Computed values

DFT (r2SCAN) run on Al10TaW (P312), neutral point defect Va_Al (site 1 of 5), 36-atom simulation cell finished: average nearest-neighbor outward relaxation at the defect site = -0.017 Å, maximum displacement of a host atom from its unrelaxed position = 0.060 Å
PBE+D3 run on Mg3N6SiSn2 (P31m) finished: V/N = 13 Å^3/atom
DFT (PBEsol) run on AsLiMg (P4/nmm), (100) facet, 9.8 Å slab finished: electron work function = 3.8 eV
DFT (PBEsol) run on monoclinic CoSb2 (P2_1/c) finished: separation of the closest pair of atoms = 2.478 Å